Q: What does detailed balance with unit sticking on optB88-vdW//rev-vdW-DF2 give for H2 adsorbed on the (111) facet of CoSi2 with Si as the terminating layer (remark: the same calculation in rev-vdW-DF2 missed its lab check on binding energies)?
A: The base-10 logarithm of the desorption rate constant in s⁻¹ at 200 °C is 11.1, the base-10 logarithm of the desorption rate constant in s⁻¹ at 300 °C is 11.1 and the base-10 logarithm of the desorption rate constant in s⁻¹ at 400 °C is 11.0.

Task: estimate the r2SCAN-D4/SMD//B3LYP-D4 result for Ge-Si bond oxidation in an aqueous medium with H2O2 as the oxidizing agent (SiGe represented by a Ge(OH)3-SiH3 cluster) (multistep oxidation in 1 M etchant with 3 extra explicit solvent waters) (remark: this method missed its lab check; in ωB97M-V/SMD it lies below a neighboring minimum, so is no barrier from that side).
Answer: Gibbs free energy of TS4 (Si–O cleavage and H transfer) relative to the separated reactants at 25 °C 18.1 kJ mol⁻¹

Task: estimate the r2SCAN+rVV10 result for TiO2 in the anatase structure with Ti-site substitution of 1 Ce per 8 f.u. (stress-free, space group Cmm2, the ideal anatase cell's axes a ≤ b) (remark: not checked against measurements; functionals give different space groups; includes local shifts around the defects).
Answer: avg. Ti polar shift ∥ a 0.000 Å, avg. Ti polar shift ∥ b 0.000 Å and average Ti polar off-centering along c 0.055 Å

Q: What does r2SCAN on r2SCAN+rVV10 geometries give for a surface Si atom (bonded to 4 N; 3.6 Å below the adsorbate-free surface's top heavy atom) beside intact adsorbed RuO4 on non-crystalline Si3N4 functionalized with NH2 at 4.3 groups/nm² and NH at 4.3 groups/nm² (areal coverage of 0.86 per square nanometer) (remark: one small patch, and a learned potential made the glass; the surface is metastable, as it has a lower form; a bond of the surface opens)?
A: The net Bader charge of the silicon atom in the ground state is 3.06 e and the q_Bader(Si) with the core hole (hole charge included) is 2.96 e.

Q: What does DFT (LDA) give for perovskite-structured LaAlO3 (stress-free, space group Imma, pseudocubic axes a ≤ b ≤ c) (remark: not checked against measurements)?
A: The mean octahedron–anion–octahedron bond angle is 169.4 deg and the largest departure of a unit-cell angle from 90° is 0.2 deg.

Q: What does ωB97X-D3(BJ) give for gaseous AlMe2(acac) (name: (acetylacetonato)dimethylaluminium)?
A: The distance from the aluminum centre to a ligand carbon atom is 1.955 Å, the distance from the aluminum centre to a ligand oxygen atom is 1.850 Å, the angle C-Al-C is 122 deg, the carbon–aluminum–oxygen angle is 109 deg and the angle O-Al-O is 94 deg.

Task: estimate the transition-state theory on rev-vdW-DF2//r2SCAN+rVV10 result for the reaction [C4H9S]* + Ru(EtCp)2 → EtCp* + [C4H9S]Ru(EtCp) (Ru(EtCp)2 = bis(ethylcyclopentadienyl)ruthenium) at a full inhibitor layer of butanethiol (bound by BuSH → C4H9S* + ½ H2; 5.6 per nm²), less one molecule per cell, on bare TiN(100) (1.78 nm² cell, gas at 10 Pa) (remark: not checked against measurements; from a constrained structure, not a true saddle; the final products' energy is unknown; the reference layer relaxed to a lower form; with estimated vibrations).
Answer: log10 of the net turnover frequency in s⁻¹ at 150 °C, neglecting competing reactions -52.5, log10 of the net turnover frequency in s⁻¹ at 250 °C, neglecting competing reactions -42.7 and log10 of the net turnover frequency in s⁻¹ at 350 °C, neglecting competing reactions -35.9

Task: estimate the r2SCAN ΔSCF on r2SCAN+rVV10 geometries result for an O atom (bonded to C) of gaseous pivalic acid (tBuCOOH) (isolated, in vacuum).
Answer: O 1s binding energy (referenced to the vacuum level, calibrated to one measured line) 537.84 eV, O 1s XPS peak shift in binding energy, referenced to O with 2 bonded H neighbours in H2O vapour -2.06 eV, initial-state contribution to the oxygen 1s chemical shift from oxygen with 2 bonded hydrogen neighbours in H2O vapour -0.38 eV and final-state term of ΔBE(O 1s) vs. gas-phase H2O (reference O bonded to 2 H) -1.68 eV

Task: estimate the DFT-HSE06 result for a Ta-for-Si substitution (TaSi) in 4H-silicon carbide (ground-state configuration in each charge state) (remark: not checked against measurements).
Answer: acceptor ionization energy (0/−) 3.10 eV, rate of change with pressure of E_T − E_V for the (0/-1) level 5 meV/GPa and rate of change with pressure of E_C − E_T for the (0/-1) level -3 meV/GPa

Q: What does rev-vdW-DF2//r2SCAN+rVV10 give for the etch reaction MgO(s) + 2 H(Me2amd)(g) → Mg(Me2amd)2(g) + H2O(g) (Me2amd = N,N'-dimethylacetamidinate) of MgO (bulk) in Fm-3m (remark: only r2SCAN+rVV10 has a lab check's verdict)?
A: The overall reaction energy, normalized per atom removed is 1.85 eV.

Task: estimate the B2GP-PLYP-D3(BJ)//ωB97X-D3(BJ) result for the gas-phase dissociation HiPr-fmd → (CH3)2CHNCHNH + iPr (parent molecule: N,N'-diisopropylformamidine) (remark: not checked against measurements).
Answer: bond dissociation energy at 0 K 3.47 eV

Q: What does RPBE ΔSCF on r2SCAN+rVV10 geometries give for a Ge atom (in GeH; bonded to H, and to 4 Mo of the surface) of reacted GeH4 (split into GeH (on Mo) and 3 × H (on Mo)) on clean Mo(110) surface (areal coverage of 0.89 per square nanometer) (remark: not checked against measurements; a 3p hole stands in for the 3d one; other products may be lower)?
A: The Ge 3d5/2 CLS relative to Ge coordinated to 4 H in an isolated GeH4 molecule, with the pre-adsorption surface work function added is -3.84 eV.

Task: estimate the one-shot HSE06 on r2SCAN+rVV10 orbitals and geometries result for a free-standing Hf0.5Zr0.5O2 slab (parent phase: monoclinic P21/c, orientation: (-111), cation layers: 6) (Hf and Zr in alternate planes, bare, doped with 2 N for O and 1 O vacancy per 44 Å² cell, dopants in the middle layers) (remark: not checked against measurements; the k-mesh can miss a band edge).
Answer: ionization potential (IP) at the face with the higher vacuum level 7.67 eV, surface ionization potential on the side where the vacuum level lies lower 7.40 eV, EA (higher-vacuum-level surface) 3.29 eV, electron affinity E_ea of the termination with the lower vacuum energy 3.02 eV and calculated VBM–CBM gap (counting any surface states) 4.38 eV

Task: estimate the harmonic transition-state theory on rev-vdW-DF2 result for *NH3 + *O → *NH2 + *OH on the mixed Al/Co-terminated CoAl(110) surface (remark: this method missed its lab check on barriers).
Answer: 300 °C reverse rate constant per site at unit coverages, log10(k/s⁻¹) 8.0

Task: estimate the HSE06 ΔSCF on r2SCAN geometries result for a Ga atom (neighbours O at 1.82, 1.87, 1.92 and 2.06 Å; H at 1.71 Å; nearest metal Zn at 2.92 Å; 1.71 Å from the defect) at interstitial H (charge -1; as H on metal; nearest metals Ga at 1.7 Å, Zn at 1.8 Å, Ga at 2.2 Å, Ga at 2.6 Å and In at 3.5 Å) in amorphous 1:3:6 indium-gallium-zinc oxide (remark: not checked against measurements; a learned potential made the glass; usually not the lowest form at this charge; without the cell's charged background, about 0.2 eV higher per unit of positive charge).
Answer: Ga 2p chemical shift in binding energy, referenced to the average of all Ga sites in the defect-free film -0.40 eV

Q: What does DFT-r2SCAN give for aluminum oxide (Al2O3) in R-3c (corundum structure, uniaxial strain perpendicular to (10-10), in-plane lattice parameters fixed)?
A: The energy relative to the unstrained structure at 15% tensile strain is 206.2 meV atom⁻¹ and the energy relative to the unstrained structure at 18% tensile strain is 262.8 meV atom⁻¹.

Q: What does r2SCAN+rVV10 give for the etch step Br2(g) → 2 Br (each on 1 Ge) (Br2 breaking its Br-Br bond) on clean Ge(100)-p(2×2) surface with buckled dimers (1.28 nm² surface cell) (remark: its k-points omit Γ, so the gap may be too wide)?
A: The energy of the highest occupied state of the initial slab, referenced to vacuum is -4.99 eV and the LUMO level of the slab before the etch step (E_vac = 0) is -4.58 eV.

Q: What does a mean-field microkinetic model on optB88-vdW//rev-vdW-DF2 (worse than guessing on published processes) give for thermal ALD of Al3Sc on Al/Sc-terminated Al3Sc(111) from ScCp2Cl, then Al(CH3CH(CH2)CH3)3 (doses: 10 Pa for 2 s then 100 Pa for 10 s, with 5 s purges) (remark: this model missed its lab check; the model has no sink for the precursor's carbon, so any that stays limits growth; no growth of Al3Sc, with solid Al4C3 favoured; that may be false, as this functional puts deposition too far uphill; not yet steady)?
A: The net Al GPC at 100 °C is 0.21 atoms/nm² and the net Sc GPC at 100 °C is 0.00 atoms/nm².

Q: What does DFT-r2SCAN give for InGaZnO4:Mg (R3m) at a doping concentration of 7.7×10²⁰ cm⁻³ (6.25% of Zn replaced) (crystal with separate Ga and Zn layers, neutral dopants in a periodic supercell, undoped r2SCAN lattice parameters, without SOC) (remark: not checked against measurements)?
A: The CB group velocity divided by that of the pristine host, corrected for supercell folding and taken at the level one electron per impurity atom would reach is 0.99, the unfolded conduction-band spectral weight at the Fermi level expected for one electron per dopant is 100 %, the Mg character of the CB (at E_F for 1 e⁻ per dopant) is 0.1 % and the contribution of the replaced host atom to the conduction band before doping, at the Fermi level for one electron per dopant is 0.5 %.

Q: What does LAK + Landauer transport give for Si at the Σ3(112)[1-10] symmetric tilt GB in fcc Rh (Rh-site substitution, solute areal density 1.41 nm⁻²) (remark: the same calculation in r2SCAN missed its lab check on pure metals' clean boundaries; may not be converged)?
A: The solute-induced increase in specific grain boundary resistance is 0.066 fΩ m², the area-specific resistance is 0.413 fΩ m², the electron reflection coefficient R (mean) is 49.1 % and the Landauer G/A is 1.188 ×10¹⁵ S/m².

Task: estimate the DFT-r2SCAN result for an In atom (bonded to 5 O; to 6 O without the defect; 2.74 Å from the defect) at an O vacancy (charge +2; the missing O was bonded to 3 In and 1 Ga; nearest metals In at 2.0 Å, In at 2.4 Å, In at 2.7 Å, Ga at 2.9 Å and In at 3.2 Å) in amorphous 4:2:3 indium-gallium-zinc oxide (remark: not checked against measurements; a learned potential made the glass; without the cell's charged background, about 0.2 eV higher per unit of positive charge; with the core hole its sign may differ).
Answer: In 1s binding energy shift without final-state effects, relative to the In average in the defect-free film 0.48 eV and ΔE_B(In 1s, initial state) with respect to the same site in the defect-free cell 0.14 eV

Q: What does ωB97M-V without VV10//ωB97X-D3(BJ) give for gaseous TaF (name: tantalum monofluoride) (remark: not checked against measurements)?
A: The static isotropic electronic polarizability α_iso is 10.8 Å^3.

Task: estimate the one-shot HSE06 on r2SCAN+rVV10 orbitals and geometries result for a free-standing ZrO2 slab (parent phase: monoclinic P21/c, orientation: (110), cation layers: 8) (in-plane lattice constants optimized, areas taken before relaxation, unpassivated) (remark: not checked against measurements; the k-mesh can miss a band edge).
Answer: EA (bulk band edge, mean of both faces) 1.58 eV

Task: estimate the r2SCAN+rVV10 result for a Cl atom (in Cl2HSi; bonded to Si) of reacted SiHCl3 (split into Cl2HSi (on O and Zn) and Cl (on Ga)) on bare a-InGaZnO4 surface (areal coverage of 0.86 per square nanometer) (remark: one small patch, and a learned potential made the glass; other products may be lower).
Answer: r(Cl-Si) 2.02 Å and z − z(top heavy atom of the adsorbate-free surface) 0.8 Å